Calculated properties

## interstitial H atom in the vicinity of the a-Al$_{2}$O$_{3}$/a-InGaZnO$_{4}$ interface, on the a-InGaZnO$_{4}$ side, 6.5 Å from interface 2, bonds: 1 O at charge +1, 2 Zn at charge -1
HISS results
remark: one site in one model; shallow levels aren't counted
stable charge across the gap of amorphous InGaZnO4: 1 e

## Sn_Ga near the a-SiO$_{2}$/a-InGaZnO$_{4}$ interface, d$_{int}$ = 0.2 Å (in a-InGaZnO$_{4}$, from interface #1)
HSE06 results
remark: one site in one model; shallow levels aren't counted
stable charge across the gap of amorphous InGaZnO4: 1 e

## O-vacancy defect near the interface of an amorphous HfO$_{2}$ film on amorphous InGaZnO$_{4}$, at a depth of 4.1 Å in amorphous InGaZnO$_{4}$ from interface 2, with 1 Ga and 3 In nearest neighbors
HISS results
remark: one site in one model; shallow levels aren't counted; the defect moves or rebonds away from this site; a nearby site is lower; a lower state of another sort isn't counted; a lower structure may be missing
stable charge across the gap of amorphous InGaZnO4: 2 e